First-principles data

HfSiC2 (space group P6_3mc)
functional: GGA-PBE
remark: doubtful
hole mass (harmonic mean over directions): 1.133 m_e

BaPbZr2O6 (space group Pmm2), (001)-plane biaxial strain: +3%
functional: r²SCAN
remark: doubtful
hole mass (harmonic mean over directions): 1.688 m_e
energy relative to the unstrained cell: 21.91 meV/atom

MoReS3Te (space group P3m1)
functional: PBE+D3(BJ)
lattice constant a: 3.286 Å
lattice constant c: 12.21 Å
density: 7.355 g/cm³
mean distance to the nearest neighbour: 2.451 Å

WMoS4 (space group Cm), (100)-plane biaxial strain: -2.4%
functional: PBE+D3(BJ)
volume: 16.7 Å³/atom

Ca3VRhO6 (space group R-3c)
functional: PBE+U
net moment: 0.00 μB/atom

HfSiO4 (space group P6_3mc)
functional: AM05
mean electron mass: 0.56 m_e

HgZn7SeTe7 (space group Pm), ε_[001] = +2%, uniaxial
functional: r²SCAN
hole mass (harmonic mean over directions): 0.264 m_e
energy relative to the unstrained cell: 3.036 meV/atom
uniaxial stress, positive in tension: 1.717 GPa

Ni2Ag3Cu11 (space group P3m1)
functional: PET-OMat-S (machine-learned potential)
remark: without LO-TO splitting
top optical phonon: 265 cm-1

Ti5C2N3 (space group R-3m), (0001)-plane biaxial strain: -2%
functional: GGA-PBE
density of states within about 0.2 eV of the Fermi level: 0.285 states/eV per atom

SiSbAsO7 (space group P63), +2.4% biaxial strain in the (11-20) plane
functional: GGA-PBE
mean electron mass: 0.50 m_e

HfMo3N4 (space group P2/m), (001)-plane biaxial strain: -1%
functional: MACE-MPA-0 (machine-learned potential)
volume: 10.4 Å³/atom

TiW2NbSi4 (space group Pmm2), ε_[100] = +2.4%, uniaxial
functional: revTPSS
density of states within about 0.2 eV of the Fermi level: 0.505 states/eV per atom

Sr2Cd4TlIn (space group R-3m)
functional: GGA-PBEsol
density: 7.607 g/cm³
mean distance to the nearest neighbour: 3.202 Å
lattice constant a: 5.258 Å
mean distance from the Cd site to its first shell of neighbours: 3.354 Å

PbTaCSn (space group P3m1)
functional: PW91
energy of formation: 0.70 eV/atom

Sr2TiNbO6 (space group P4/mmm), strained +2.25% in shear between [110] and [001]
functional: GGA-PBEsol
density of states within about 0.2 eV of the Fermi level: 0.208 states/eV per atom
energy relative to the unstrained cell: 1.704 meV/atom
shear stress: 1.956 GPa

HfTi4Se10 (space group P-3m1), (0001)-plane biaxial strain: +2.4%
functional: PW91
density of states within about 0.4 eV of the Fermi level: 0.292 states/eV per atom

paraelectric LiNbO3 (space group R-3c)
functional: GGA-PBE
remark: doubtful: it includes the strain energy of another functional's geometry
energy of formation: -2.56 eV/atom
measured: LiNbO3 (R3c): formation enthalpy -1338 kJ/mol, or -2.774 eV/atom

Ni4AgZn5 (space group P4/mmm), -1.5% uniaxial strain along [110]
functional: LDA
theoretical band gap: 0.00 eV

Ge2Bi2Te5 (space group Cm)
functional: GGA-PBEsol
theoretical smallest direct gap: 0.360 eV

AlGaCdS4, 2D sheet
functional: GGA-PBE
theoretical band gap: 0.00 eV

Cs2SiF6 (space group Fm-3m), -1% uniaxial strain along [111]
functional: GGA-PBEsol
static permittivity: 5.6

GaAl2PAs2 (space group P3m1), -3.6% biaxial strain in the (0001) plane
functional: HSE
theoretical band gap: 1.55 eV

PtNi3Al4 (space group R3), ε_[0001] = +1%, uniaxial
functional: GGA-PBEsol
lattice constant a: 6.562 Å
lattice constant c: 8.187 Å
density: 7.818 g/cm³
mean distance to the nearest neighbour: 2.422 Å
shortest distance from Ni to its first shell of neighbours: 2.411 Å
longest distance from Ni to its first shell of neighbours: 2.916 Å

AsSbSTe2 (space group R3m), at 3 GPa
functional: LDA
volume: 24.3 Å³/atom

Hf3TiSe4Te4, 2D sheet
functional: LDA
remark: doubtful
work function: 5.12 eV

ζ-FeZn13, (001)-plane biaxial strain: +1.6%
functional: r²SCAN
density of states within about 0.4 eV of the Fermi level: 0.265 states/eV per atom

Cd2Zn2TeSe3 (space group Fmm2)
functional: PET-OMat-S (machine-learned potential)
energy of formation: -0.60 eV/atom

Au3Ga (space group Pm-3m)
functional: GGA-PBEsol
density of states within about 0.2 eV of the Fermi level: 0.372 states/eV per atom
mean Fermi velocity: 9.055 10⁵ m/s
shear modulus (Hill average): 11.88 GPa
Young's modulus (Hill average): 34.72 GPa
elastic constant C12: 141.5 GPa
elastic constant C44: 14.17 GPa

SrAl2HfO6 (space group P4/mmm)
functional: GGA-PBEsol
hole mass (harmonic mean over directions): 0.811 m_e

Hf2SnO6 (space group I4/mmm), at 4 gigapascals
functional: CHGNet 0.3.0 (machine-learned potential)
volume: 10.8 Å³/atom

Fe2P-type Pt2Ge, ε_[1-100] = +0.75%, uniaxial
functional: PET-OMAD-S (machine-learned potential)
volume: 15.2 Å³/atom

wurtzite CdSe (space group P63mc)
functional: GGA-PBEsol
remark: without LO-TO splitting
top optical phonon: 185 cm-1